| compound | space group | case | functional | remark | result |
|---|---|---|---|---|---|
| BaLaAgS3 | Cmcm | Sb substituting for S (5-fold site), 1 in 18 | optB88-vdW | doubtful: it includes the strain energy of another functional's geometry | energy of substitution 3.3 eV |
| Br2CaHg(11-20) | R-3m | d_slab = 14.5 Å | HSE12s+SOC | doubtful: the result may owe much to the strain of another method's geometry | conduction band minimum below the vacuum level 2.6 eV |
| ordered Na2CaGeI0.5Cl5.5 | P1 | middle dopant–dopant configuration | LDA | doubtful: it includes the strain energy of another functional's geometry | pair interaction energy E_int (negative values indicate attraction) 0.004 eV |
| Zr2VMnGe2 | P-4m2 | (001) surface, 21.2 Å film | PBEsol | doubtful | average nearest-neighbour interatomic distance 2.590 Å; distance between the top and bottom atomic planes of the slab 18.72 Å; shortest nearest-neighbor distance 2.525 Å |
| H6Mg2Sr | P4/mmm | - | SCAN | - | calculated largest energy gap near the Fermi level 3.225 eV; calculated electronic gap between occupied and empty levels 3.225 eV |
| IrLaYZn | F-43m | gadolinium dopant on a lanthanum site, sublattice concentration 1/8 | PBEsol | - | energy of substitution -0.4 eV |
| ordered Hf0.75Zr0.25S1.5Se0.5 | Pm | - | rev-vdW-DF2 | - | calculated largest energy gap near the Fermi level 0.749 eV; calculated electronic gap between occupied and empty levels 0.749 eV |
| Cs2O13V5 | I4mm | - | r2SCAN | - | largest local spin magnetic moment μ_spin 0.603 Bohr magnetons |